{"formula": "α-cristobalite SiO2(101) surface with 4.9 single silanol groups per nm²", "case": "band of the O-H stretch of hydrogen-bonded OH bonded to Hf (one mode per cell) at the reacting site before the step O-Hf(C5H5)(NMe2)(OH)* + H2O → O-Hf(C5H5)(OH)2* + HNMe2 (earlier: HfCp(NMe2)3 binds at O-H and loses NMe2 as HNMe2, then H2O replaces the grafted group's NMe2 with OH, releasing HNMe2), 1.6 nm² cell", "xc": "r2SCAN+rVV10", "remark": "such values missed their lab check in r2SCAN+rVV10", "harmonic frequency ω [cm-1]": 3662, "ω_harm (D in place of H) [cm-1]": 2669}
{"formula": "β-Si3N4(0001) with NH2 and NH coverages of 6.0 and 6.0 nm⁻²", "case": "band of the skeletal bend at CH bonded to two C and Ru (mixed with the antisymmetric Ru-C stretch of CH bonded to two C and Ru; the higher in wavenumber of 2 such; one mode per cell) at the reacting site after the step Ru(chd)(CO)3 → Ru(chd)(CO)2* + CO (chd = 1,3-cyclohexadiene), 1.5 nm² cell", "xc": "r2SCAN+rVV10", "remark": "such values missed their lab check in r2SCAN+rVV10; the product may have lower forms", "harmonic frequency ω [cm-1]": 645, "ω_harm (D in place of H) [cm-1]": 582}
{"formula": "ferroelectric orthorhombic HfO2", "case": "(Ti(Hf)–H(i)) defect complex, charge -2, C1 symmetry, local vibrational mode: the 2nd highest of 3", "xc": "r2SCAN meta-GGA", "harmonic frequency ω [cm-1]": 1401, "ω_harm (defect H → D) [cm-1]": 1006}
{"formula": "adsorbate-free Mo(110)", "case": "band of the antisymmetric stretch of H bonded to Mo and Si (mixed with the symmetric stretch of H bonded to Mo and Si; one mode per cell) at the reacting site after the step SiH2Cl* → SiH2* + Cl* (earlier: SiH2Cl2 dissociates at its bond to Cl), 1.1 nm² cell", "xc": "rev-vdW-DF2", "remark": "such values missed their lab check in r2SCAN+rVV10; the product may have lower forms", "harmonic frequency ω [cm-1]": 1050}